1. third transition state in the aqueous cleavage of the Si-O bond of Si(CH3)2-O in the ring Si(CH3)2O(SiH2O) (a cluster model of a low-k organosilicate) by HF with H3O⁺, 3 further explicit waters, etchant at 1 mol/L, its parts already together, associative path; at this point: Si-O breaks: ωB97M-V/SMD//B3LYP-D4 Si-O Wiberg bond order (bond to the leaving group) 0.35, intrinsic atomic orbital charge on the central Si 1.71 e, intrinsic atomic orbital charge on the leaving O -0.84 e
2. hydroxylated α-cristobalite SiO2(101) (single silanols, 4.9 OH/nm²), band of the wag of SiH2 bonded to Cl and O (one mode per cell) at the reacting site after the step O-SiMe3* + SiH2Cl2 → O-SiH2Cl* + SiMe3Cl (earlier: SiMe3(NMe2) binds at O-H and loses NMe2 as HNMe2), slab model with a cell area of 1.6 nm²: r2SCAN+rVV10 (remark: the product may have lower forms) share of the named motion in the band 76 %
3. thermal ALD of Cu on Cu(111) from Cu(hfac)2, then CH3CH2I, then H2, doses: 10 Pa for 2 s then 100 Pa for 10 s then 100 Pa for 10 s, with 5 s purges, hfac: hexafluoroacetylacetonate: a mean-field microkinetic model on optB88-vdW//rev-vdW-DF2 (worse than guessing on published processes) (remark: this model missed its lab check; the precursor already loosens a ligand as it lands; the model has no sink for the precursor's carbon, so any that stays limits growth; no sign that the precursor is stable) highest temperature of the ALD window (scanned from 50 to 400 °C) 400 °C
4. amorphous Ga-Zn oxide (Ga:Zn = 1:1), nearest metal to an H on metal at an O vacancy holding one H (charge +1): r2SCAN meta-GGA (remark: such values missed their lab check; a learned potential made the glass) size of the quadrupole coupling C_Q of ⁷¹Ga (mean over 14 sites where that is Ga) 17.0 MHz, size of the quadrupole coupling C_Q of ⁷¹Ga (lowest of 14 sites where that is Ga) 9.1 MHz, size of the quadrupole coupling C_Q of ⁷¹Ga (highest of 14 sites where that is Ga) 30.6 MHz, scatter (1σ) of the size of the quadrupole coupling C_Q of ⁷¹Ga (over 14 sites where that is Ga) 5.9 MHz
5. gas-phase reaction Pt(CH3O)2F4 + CH3OH → Pt(CH3O)3F3 + HF: ωB97M-V//ωB97X-D3(BJ) Eckart tunneling factor at the highest transition state (100 °C) 1, Eckart tunneling factor at the highest transition state (200 °C) 1, Eckart tunneling factor at the highest transition state (300 °C) 1, Eckart tunneling factor at the highest transition state (400 °C) 1
6. NiSi2 (#225), fluorite structure, uniaxial tension along [111], all other stress components relaxed: RPBE (remark: the same calculation in r2SCAN missed its lab check; in r2SCAN an instability sets in before the peak) ideal tensile strength (first peak of the true stress) 21.9 GPa
7. unsupported 6-cation-layer slab model of the rutile (P42/mnm) TiO2 (100) surface, 2×2 supercell, 5 HF adsorbed on each surface per 54 Å² cell: one-shot HSE06 on r2SCAN+rVV10 orbitals and geometries (remark: not checked against measurements; these methods wrongly put other TiO2 phases below rutile) energy relative to the bulk rutile (P42/mnm) phase and free HF at 0 K -228.7 meV per cation
8. O vacancy near the interface of orthorhombic Hf0.5Zr0.5O2(100) on amorphous Al2O3, in orthorhombic Hf0.5Zr0.5O2, 2.1 Å from interface 2, at a mixed 1Hf/2Zr coordinated site: HSE06 hybrid DFT (remark: one site in one model; this method missed its lab check) vertical level above valence band of orthorhombic Hf0.5Zr0.5O2 (charge +1 to 0) 4.90 eV, relaxation energy after the vertical transition (charge +1 to 0) 0.97 eV, vertical level above valence band of orthorhombic Hf0.5Zr0.5O2 (charge 0 to +1) 2.95 eV, relaxation energy after the vertical transition (charge 0 to +1) 0.98 eV, mass-weighted displacement ΔQ between the charge states (+1/0) 2.9 amu^½ Å